DFT results

According to r2SCAN+rVV10, Cu2NiCa (R3m, #160) has an enthalpy of formation of -0.03 eV/atom.